First-principles data

According to GGA-PBEsol, In2Ga2PSb3 in Cm has a mean In–neighbor distance (4 nearest neighbors) of 2.734 Å and a mean Ga–neighbor distance (4 nearest neighbors) of 2.605 Å.

At the GGA-PBEsol level, the (100) surface of Ag3Mg in I4/mmm (6.1 Å film) shows a work function of 4.14 eV.